First-principles data

- α-AlF3(01-12) at its sixfold-coordinated site, top Al atom (originally bonded to 6 F) carrying 3 acac (the surface has 3 F fewer), 1.92 nm² cell: r²SCAN+rVV10 (remark: a state may be metastable; crowded by its periodic images) Al Bader charge 2.63 e, sum of the Bader charges of the ligands -2.49 e, displacement of the Al atom away from the surface 1.42 angstrom, smallest bond length linking the aluminum atom to the surface 1.74 angstrom, Nb(Al–surface), remaining 2